| formula | space group | system | functional | remark | result |
|---|---|---|---|---|---|
| CoIr3Si4 | Pm | - | rSCAN | doubtful: it includes the strain energy of another functional's geometry | ΔE_mix vs. Pnma IrSi and Pnma CoSi 8.892 meV/atom |
| Cd2I3Cl | R-3m | sheet, 3 layers | r2SCAN+D3(BJ) | - | CBM depth below vacuum 4.2 eV |
| GaVC2 | P6_3mc | - | optB88-vdW | - | theoretical direct gap E_g,dir 0.742 eV |
| In4SnGeSi2O14 | Cm | - | SevenNet-l3i5 (machine-learned potential) | - | volume per atom 13 Å³ per atom |
| SnPbSSe | R3m | neutral Pb-on-S antisite, supercell size: 28 atoms, reference: pure elements | LDA | doubtful: it includes the strain energy of another functional's geometry | ΔE_f 2.8 eV |
| tetragonal BaO2 | - | Na dopant on a Ba site, substituted fraction x = 1/8 | SevenNet-l3i5 (machine-learned potential) | - | energy of substitution 3.3 eV |
| W2MoN3 | P-6m2 | ε_biaxial = +2%, strain plane (0001) | PBEsol | - | lattice parameter a 2.901 angstrom; lattice parameter c 8.470 angstrom |
| TiNbCu4 | Amm2 | (110) surface, 5.7 Å film | WC | doubtful: it includes the strain energy of another functional's geometry | E_surf 2.5 J/m^2 |